Computed values

At the r2SCAN level, intermetallic Ti6MoAl [R-3m] shows a plasma energy ħω_p of 1.90 eV, a square root of the mean-square Fermi velocity of 1.54 ×10⁵ m/s, a resistivity–mean free path product (ρλ) of 23.0 ×10⁻¹⁶ Ω m², a minimum plasma frequency of 1.48 eV, a maximum plasma frequency of 2.08 eV and a resistivity × MFP along the best axis of 19.7 ×10⁻¹⁶ Ω m².
At the r²SCAN+rVV10 shifted to the HSE06 gap level, Ac2NSBr [C2/m] shows a computed absorption onset relative to the band gap of 0.88 eV, a direct absorption onset at α = 10 μm⁻¹ of 3.41 eV, a direct contribution to the absorption coefficient at 589 nm of 0.00 per μm and a theoretical maximum power conversion efficiency of a 0.5 μm thick solar cell from direct absorption of 3.3 %.
At the r2SCAN level, ScMn2 [Fd-3m] shows a total magnetic moment per atom of 0.00 μ_B/atom.
According to r2SCAN, AcGeF7 [P21/m] has a minimum germanium–fluorine bond distance d_min of 1.79 angstrom and a minimum actinium–fluorine bond distance d_min of 2.47 angstrom.